- F at the Σ5 (210)[001] symmetric tilt grain boundary in fcc Ir, one solute atom per 0.83 nm²: DFT (r2SCAN) (remark: this method missed its lab check) segregation energy from a substitutional site in bulk Ir (negative if bound) (most stable site) -1.41 eV